Simulation summary

[MACE-MPA-0 (machine-learned potential)] ordered Ba3Sn0.5Ge0.5O in Fm-3m (remark: doubtful: the cell and its end members may not have kept one structure): ΔH_mix relative to Ba3SnO (Pm-3m) and Ba3GeO (Pm-3m) = -0.971 meV per atom